Simulation summary

Al<sub>5</sub>B<sub>20</sub>C<sub>2</sub>N<sub>23</sub> (P1), far pair | LAK (remark: doubtful: the moment doesn't fit the electron count, so bands are partly filled on this k-mesh) | calculated widest gap near the Fermi level: 3.365 eV | calculated gap between filled and empty levels: 0.000 eV
Mn<sub>2</sub>GeI<sub>6</sub>, neutral Mn vacancy defect in a sheet, 36-atom cell | HSE06 (remark: not the ground state) | calculated widest gap near the Fermi level: 3.182 eV | calculated gap between filled and empty levels: 0.088 eV | net spin moment of the cell: 33 μB | largest spin moment on one atom: 4.690 μB